Computed values

1. 180° DW on (10-10) in wurtzite-type Al<sub>0.500</sub>Ga<sub>0.500</sub>N, IDB* zigzag wall, one random alloy configuration, 216-site supercell: r2SCAN+rVV10 mean bond length of Al (inside a domain) 1.892 Å, mean bond length of Ga (inside a domain) 1.943 Å, mean bond length of Al (at the wall) 1.886 Å, mean bond length of Ga (at the wall) 1.937 Å
2. rutile cell of 8 TiO<sub>2</sub> formula units with 1 Ti replaced with Al and 1 H inserted interstitially, (110) epilayer commensurately strained on IrO<sub>2</sub>, most stable atomic arrangement identified, sp. gr. P1: r2SCAN+rVV10 (remark: not checked against measurements) mean bond length of Al 1.933 Å, shortest bond of Al 1.877 Å, effective coordination number of Al 5.9, largest displacement of Al from its ideal site 0.04 Å, mean bond length of Ti 1.931 Å, shortest bond of Ti 1.806 Å
3. 180° DW on (11-20) in wurtzite-type Al<sub>0.750</sub>Sc<sub>0.125</sub>Y<sub>0.125</sub>N, armchair domain wall, single random-alloy snapshot (240 sites): r2SCAN+rVV10 mean bond length of Al (inside a domain) 1.916 Å, mean bond length of Sc (inside a domain) 2.079 Å, mean bond length of Y (inside a domain) 2.208 Å, mean bond length of Al (at the wall) 1.910 Å, mean bond length of Sc (at the wall) 2.065 Å, mean bond length of Y (at the wall) 2.232 Å
4. perovskite CaTiO3 with 1 La for Ca and 1 Al for Ti in 8 formula units, one quasi-random cell, stress-free, space group P1: r2SCAN+rVV10 (remark: not checked against measurements) mean bond length of Al 1.918 Å, shortest bond of Al 1.902 Å, effective coordination number of Al 6, largest displacement of Al from its ideal site 0.01 Å, largest displacement of O from its ideal site 0.48 Å
5. 180° DW on (10-10) in wurtzite-type Al<sub>0.833</sub>Sc<sub>0.083</sub>Y<sub>0.083</sub>N, IDB* zigzag wall, one random alloy configuration, 216-site supercell: r2SCAN+rVV10 mean bond length of Al (inside a domain) 1.906 Å, mean bond length of Sc (inside a domain) 2.088 Å, mean bond length of Y (inside a domain) 2.188 Å, mean bond length of Al (at the wall) 1.900 Å, mean bond length of Sc (at the wall) 2.082 Å, mean bond length of Y (at the wall) 2.246 Å
6. oxygen-deficient Al-doped rutile TiO<sub>2</sub> (2 Ti-site Al and 1 O vacancy in 8 f.u.), (110) epilayer commensurately strained on SnO<sub>2</sub>, most stable atomic arrangement identified, sp. gr. P1: r2SCAN+rVV10 (remark: not checked against measurements) mean bond length of Al 1.916 Å, shortest bond of Al 1.819 Å, effective coordination number of Al 5.3, largest displacement of Al from its ideal site 0.37 Å, mean bond length of Ti 1.902 Å, shortest bond of Ti 1.763 Å
7. 180° DW on (10-10) in wurtzite-type AlN, zigzag inversion domain boundary IDB*: r2SCAN+rVV10 mean bond length of Al (inside a domain) 1.889 Å, mean bond length of Al (at the wall) 1.883 Å, mean bond length of Al (at the moving wall's transition state) 1.875 Å
8. 180° DW on (11-20) in wurtzite-type Al<sub>0.917</sub>Mg<sub>0.042</sub>Hf<sub>0.042</sub>N, armchair domain wall, single random-alloy snapshot (240 sites): r2SCAN+rVV10 mean bond length of Al (inside a domain) 1.894 Å, mean bond length of Mg (inside a domain) 2.035 Å, mean bond length of Hf (inside a domain) 2.031 Å, mean bond length of Al (at the wall) 1.888 Å, mean bond length of Mg (at the wall) 2.029 Å, mean bond length of Hf (at the wall) 2.032 Å
9. 180° DW on (11-20) in wurtzite-type Al<sub>0.417</sub>In<sub>0.583</sub>N, armchair domain wall, single random-alloy snapshot (240 sites): r2SCAN+rVV10 mean bond length of Al (inside a domain) 1.921 Å, mean bond length of In (inside a domain) 2.143 Å, mean bond length of Al (at the wall) 1.914 Å, mean bond length of In (at the wall) 2.139 Å
10. 180° DW on (21-30) in wurtzite-type Al<sub>0.833</sub>Sc<sub>0.167</sub>N, IDB*, kink density 1 per 2.5 cells, wall displacement via kink migration, single random-alloy realization, 216 sites: r2SCAN+rVV10 mean bond length of Al (inside a domain) 1.901 Å, mean bond length of Sc (inside a domain) 2.057 Å, mean bond length of Al (at the wall) 1.896 Å, mean bond length of Sc (at the wall) 2.054 Å
11. 180° DW on (11-20) in wurtzite-type Al<sub>0.250</sub>Ga<sub>0.750</sub>N, armchair domain wall, single random-alloy snapshot (240 sites): r2SCAN+rVV10 mean bond length of Al (inside a domain) 1.892 Å, mean bond length of Ga (inside a domain) 1.943 Å, mean bond length of Al (at the wall) 1.885 Å, mean bond length of Ga (at the wall) 1.938 Å
12. 180° DW on (11-20) in wurtzite-type Al<sub>0.875</sub>Sc<sub>0.125</sub>N, armchair domain wall, single random-alloy snapshot (240 sites): r2SCAN+rVV10 mean bond length of Al (inside a domain) 1.898 Å, mean bond length of Sc (inside a domain) 2.056 Å, mean bond length of Al (at the wall) 1.892 Å, mean bond length of Sc (at the wall) 2.053 Å
13. oxygen-deficient Al-doped rutile TiO<sub>2</sub> (2 Ti-site Al and 1 O vacancy in 8 f.u.), most stable candidate in the search, +2% biaxially strained (110) layer with monoclinic Cm symmetry: r2SCAN+rVV10 (remark: not checked against measurements) mean bond length of Al 1.891 Å, shortest bond of Al 1.791 Å, effective coordination number of Al 5.4, largest displacement of Al from its ideal site 0.30 Å, mean bond length of Ti 1.940 Å, shortest bond of Ti 1.763 Å
14. rutile TiO2 with 1 Al for Ti and 1 F for O in 8 formula units, lowest arrangement found, (101) film clamped to the lattice of RuO2, space group P1: r2SCAN+rVV10 (remark: not checked against measurements; for one orientation of the dopants) mean bond length of Al 1.896 Å, shortest bond of Al 1.882 Å, effective coordination number of Al 6, largest displacement of Al from its ideal site 0.03 Å, mean bond length of Ti 1.936 Å, shortest bond of Ti 1.796 Å
15. oxygen-deficient Al-doped rutile TiO<sub>2</sub> (2 Ti-site Al and 1 O vacancy in 16 f.u.), (101) epilayer commensurately strained on MoO<sub>2</sub>, most stable atomic arrangement identified, sp. gr. P1: r2SCAN+rVV10 (remark: not checked against measurements; the rutile cell can't hold a distortion that may lower it; for one orientation of the dopants) mean bond length of Al 1.926 Å, shortest bond of Al 1.854 Å, effective coordination number of Al 5.8, largest displacement of Al from its ideal site 0.09 Å, mean bond length of Ti 1.937 Å, shortest bond of Ti 1.727 Å
16. 180° DW on (11-20) in wurtzite-type Al<sub>0.833</sub>Y<sub>0.167</sub>N, armchair domain wall, single random-alloy snapshot (240 sites): r2SCAN+rVV10 mean bond length of Al (inside a domain) 1.913 Å, mean bond length of Y (inside a domain) 2.215 Å, mean bond length of Al (at the wall) 1.909 Å, mean bond length of Y (at the wall) 2.217 Å